monoclinic hafnium oxide in P2₁/c, indium atom occupying a hafnium lattice site paired with a fluorine atom occupying an oxygen lattice site, O site with 3 Hf ligands, mean bond length 2.08 Å, net spin moment 1 μB when the charge is +1 and 0 μB when it is 0; HISS + one-dimensional multiphonon theory with HSE06 coupling (remark: the host also self-traps holes; from an extrapolated curve; near or past the s-wave limit, so it only shows fast capture; such values missed their lab check badly, and real capture can be far faster); direct multiphonon capture cross-section at 300 K (hole capture at charge 0): 1.6e-14 cm²
monoclinic zirconia in P2₁/c, selenium atom occupying an oxygen lattice site, O site with 3 Zr ligands, mean bond length 2.09 Å, net spin moment 0 μB when the charge is +8 and 1 μB when it is +7; HSE06 + one-dimensional multiphonon theory (remark: it has rearranged away from the named sites; one charge is never the lowest (negative U); an unsure charge correction; other routes probably dominate; depends on where the coupling is taken; such values missed their lab check badly, and real capture can be far faster); direct multiphonon capture cross-section at 300 K (electron capture at charge +8): 6.4e-23 cm²; direct multiphonon capture cross-section at 150 K (electron capture at charge +8): 2.1e-23 cm²; direct multiphonon capture cross-section at 450 K (electron capture at charge +8): 4e-22 cm²; direct multiphonon capture coefficient at 300 K (electron capture at charge +8): 4.3e-16 cm³/s; activation energy of the capture cross-section near 300 K (electron capture at charge +8): 0.09 eV
C in Fd-3m, interstitial B, net spin 0 μB at charge +1 and 1 μB at charge 0, in a metastable form at charge +1; r²SCAN + one-dimensional multiphonon theory with HSE06 coupling (remark: other routes probably dominate; such values missed their lab check badly, and real capture can be far faster); direct multiphonon capture cross-section at 300 K (hole capture at charge 0): 7e-19 cm²
diamond cubic Si in Fd-3m, Sn on Si's site next to interstitial N, net spin 0 μB at charge +1 and 1 μB at charge 0; HSE06 + one-dimensional multiphonon theory (remark: other routes probably dominate; such values missed their lab check badly, and real capture can be far faster); direct multiphonon capture cross-section at 300 K (hole capture at charge 0): 1.8e-22 cm²; direct multiphonon capture cross-section at 450 K (hole capture at charge 0): 7.1e-21 cm²; direct multiphonon capture coefficient at 300 K (hole capture at charge 0): 2.8e-15 cm³/s; activation energy of the capture cross-section near 300 K (hole capture at charge 0): 0.24 eV